Calculated properties

- Sr3Lu2O5Te (space group P4/mmm): DD-PBE0 computed band gap 3.34 eV
- CrFeYSi2 (space group I-4m2, tetragonal), (1 0 0) surface plane, 5.8 Å thick film: PBEsol+DMFT computed band gap 0.00 eV
- Co3MoSi5 (space group P3m1, trigonal), (11-20) surface plane, 7.5 Å thick film: HISS computed band gap 0.00 eV
- MgB2, slab model of the (10-11) surface, ca. 11 Å thick, outermost magnesium exchanged for aluminum: hybrid DFT (HSE06) computed band gap 0.00 eV
- Cd6S5Te (space group C2), (100) surface, 18.9 Å film: WC computed band gap 1.20 eV
- Zn3Cd3S4Se2 (space group Cm, monoclinic): r2SCANh computed band gap 2.18 eV
- Be2Sn2P2BiSb (space group P1, triclinic): SCAN+rVV10 (remark: doubtful: the gap is so narrow that the bands may be crossed or inverted) computed band gap 0.08 eV
- MoSc6As2 (space group P-62m, hexagonal), (10-10) surface plane, 6.3 Å thick film: r2SCAN+SOC computed band gap 0.00 eV
- TaNi (space group P4/nmm), (001) surface, 11.5 Å film: HISS+SOC computed band gap 0.00 eV
- SnIn2Cu4Sb (space group Pm, monoclinic): hybrid DFT (HSE06) computed band gap 0.00 eV
- Ga2In3PSb4 (space group R3m, rhombohedral), (11-20) surface plane, 4.4 Å thick film: HSEsol computed band gap 1.75 eV
- Zr4Co3Rh3Ni6 (space group Fmmm): DFT (PBEsol) computed band gap 0.00 eV
- Pt7ZrGe2 (space group I4/mmm, tetragonal): hybrid DFT (HSE06) computed band gap 0.00 eV
- InGa2Al3P6 (space group C2), (100) surface, 17.6 Å film: DFT (PBEsol) computed band gap 1.10 eV
- SnIn2O5 (space group Cmcm, orthorhombic), (0 0 1) surface plane, 10.5 Å thick film: DFT (r2SCAN) computed band gap 2.00 eV
- Mg2Cu (space group Fddd), (010) surface, 8.9 Å film: BEEF-vdW computed band gap 0.00 eV [lab value: bulk Mg2Cu (Fddd): band gap 0 eV (metallic, no gap)]